Computed values

[DFT (PBEsol)] Sn5S2Te3 in Cm, +1% biaxial strain in the (001) plane (remark: without LO-TO splitting): ω_max(Γ) = 206 cm^-1
[DFT (PBEsol)] CsNa2As in R3m (remark: without LO-TO splitting): ω_max(Γ) = 205 cm^-1